Calculated properties

| Compound | System | Method | Remark | Isotropic ⁴⁵Sc hyperfine coupling constant A_iso [MHz] | Anisotropic hyperfine constant b of ⁴⁵Sc (A∥ = a + 2b) [MHz] |
|---|---|---|---|---|---|
| ferroelectric orthorhombic HfO₂ | Si_Hf–Sc_Hf pair, charge -2, spin 1/2, about C1 symmetry, nucleus: Sc with 7 O at 2.13 to 2.35 Å, part of the defect, 3.25 Å from the atom with the most spin | PBEsol on HSE06 geometries | transition-metal guests' couplings missed their lab check; the electron may be partly the host's own | 5.54 | 1.46 |